Simulation summary

MnCuIn2S4 (space group I-42m, No. 121), Re_{Mn} center, sublattice concentration 1/4 by vdW-DF-cx → near-Fermi-level density of states (DOS, window half-width ≈ 0.4 eV) 0.361 states/eV per atom, spin polarisation near the Fermi level -29.43 %, net μ_spin per cell 13.51 μB, highest spin moment of any atom 4.130 μB
SnAlNb6 (space group Pm-3, No. 200) by PBEsol+DMFT → highest long-lived on-site d-electron moment in the paramagnetic (PM) phase 0.194 μB, largest instantaneous d-electron local moment 1.745 μB, mass enhancement m*/m 1.132
Mg2SiO4 (space group P-3m1), Ga substituting for Si, 1 in 6 by optB86b-vdW → net μ_spin per cell 0.979 μB, highest spin moment of any atom 0.155 μB
(11-20)-oriented Ti2TaO6 surface (space group P-31m, No. 162), 9.9 Å slab by DFT-PBEsol → total magnetic moment per atom 0.1 μB/atom